Computed values

When the F adatom on freestanding monolayer 2H-MoS2 under 2% biaxial tensile strain is calculated with DFT-HSE06 (remark: such sites, shapes and spins missed their lab check), the total magnetic moment (spin only) in charge state +1 is 0.0 μB, the F–S bond length to the nearest neighbor (q = +1) is 1.58 Å, the out-of-plane height of F above the monolayer's outer atomic plane in the +1 charge state is 1.38 Å, the net atomic charge of F from Bader analysis, charge state +1 is -0.68 e, the total magnetic moment (spin only) in charge state 0 is 1 μB and the F–S bond length to the nearest neighbor (q = 0) is 1.77 Å.

When Ge on Ga's site with added H near the interface of Si3N4 on the polar faces of GaN (3.2 Å inside GaN from interface 1, Si3N4/GaN on the (0001) Ga face) is calculated with DFT-HSE06 (remark: one site in one model; the passivant doesn't stay bonded at the defect; its depth differs with its charge), the total spin magnetisation in charge state +1 is 1 μB and the maximum Hirshfeld spin moment on a single atom (Ga), charge state +1 is 0.38 μB.

We ran HSE06+D3(BJ) on a near-interface hydrogen interstitial in a-Al2O3/ML-MoS2 (0.4 Å into the monolayer MoS2 from interface 2, bonded to 1 S at charge +1, bonded to 1 S at charge -1) (remark: one site in one model) and found that its total spin magnetisation in charge state +1 is 0.00 μB, its nearest-neighbor distance of the H atom, to S, charge state +1 is 1.355 Å and its intrinsic atomic orbital (IAO) partial charge of H in charge state +1 is 0.19 e.

We ran DFT-HSE06 on interstitial nitrogen near the interface between amorphous HfO2 and the underlying amorphous In3GaZn2O8 (0.6 Å into the amorphous In3GaZn2O8 from interface 2, bonded to 2 O at charge +3, bonded to 2 Hf + 1 In + 1 O at charge -1) (remark: one site in one model) and found that its total spin magnetisation in charge state 0 is 1 μB, its nearest-neighbor distance of the N atom, to O, charge state 0 is 1.340 Å, its intrinsic atomic orbital (IAO) partial charge of N in charge state 0 is -0.32 e and its maximum Hirshfeld spin moment on a single atom (N), charge state 0 is 0.65 μB.

When near-interface N_O in an a-HfO2/a-InGaZn4O7 stack (within a-HfO2, 1.7 Å beyond interface 2, first shell of 3 Hf) is calculated with DFT-HSE06 (remark: one site in one model), the total spin magnetisation in charge state -1 is 0.00 μB, the nearest-neighbor distance of the N atom, to Zn, charge state -1 is 2.076 Å and the intrinsic atomic orbital (IAO) partial charge of N in charge state -1 is -1.11 e.

We ran DFT-HSE06 on a V_O–N complex near the m-HfO2(001)/a-SiO2 interface (z = 0.8 Å into m-HfO2, with z = 0 at interface 2) (remark: one site in one model) and found that its total spin magnetisation in charge state 0 is 1 μB, its nearest-neighbor distance of the N atom, to Hf, charge state 0 is 2.003 Å, its intrinsic atomic orbital (IAO) partial charge of N in charge state 0 is -0.63 e and its maximum Hirshfeld spin moment on a single atom (N), charge state 0 is 0.75 μB.

We ran DFT-HSE06 on an O vacancy with added NH near the interface of amorphous HfO2 on amorphous Al2O3 (0.1 Å into the amorphous Al2O3 from interface 1) (remark: one site in one model; the passivant doesn't stay bonded at the defect) and found that its total spin magnetisation in charge state +5 is 1 μB and its maximum Hirshfeld spin moment on a single atom (N), charge state +5 is 0.56 μB.

When one F atom on freestanding graphene bearing a divacancy whose 4 pore-rim carbon atoms have been exchanged for N (at the transition state for permeation) is calculated with RPBE-D3(0) on r2SCAN+rVV10 geometries, the total spin moment M_s is 0.91 μB.